Calculated properties

the aqueous conversion of [Te(C2HO4)(OH)3] (seesaw, singlet, ligand bound by 1 carboxyl O, protonated at carboxyl O) to [Te(C2O4)(OH)2] (seesaw, singlet, ligand bound by 2 carboxyl O) (balanced by liquid water; ligand, in any protonation state: oxalate) was studied in r²SCAN-D4/SMD//B3LYP-D4 with no outer waters (remark: not checked against measurements), where its change in standard Gibbs free energy at 25 °C equals 4.2 kJ mol⁻¹.
the Rh(CH3)(PF3)2* fragmentation step giving Rh(PF3)2* + CH3* on an Rh(100) slab was studied in rev-vdW-DF2 (remark: this method puts whole depositions too far uphill; a bond is so stretched that an adsorbate may be little more than its pieces; a ligand is bound by another atom than usual), where its ΔEr (each adsorbed species calculated separately) equals -0.08 eV.
Within ωB97X-D3(BJ), the transition state of the gas-phase ligand exchange MoH2Cp2 + TiCl4 → MoHCp2Cl + TiHCl3 (singlet-state reaction) is found to have an interatomic distance R(Ti-H) of the incipient bond of 1.63 Å and a Mayer bond order of the incipient Ti···H bond of 0.76.
Interstitial Mg in ZrSi2 in Cmcm was studied in r2SCAN meta-GGA (remark: not checked against measurements), where its solution energy of Mg relative to bulk Mg equals 3.25 eV.